Calculated properties

With HISS, we obtain for an isolated sheet of ordered Hf0.5Ti0.5S2 (space group No. 12) (number of layers: 1) an IP of 7.0 eV. Calculations on a (10-10)-oriented Au2Cu3In surface (space group No. 189) (4.2 Å thick film) with optPBE-vdW (remark: doubtful: it includes the strain energy of another functional's geometry) yield an E_surf of 1.0 J m⁻².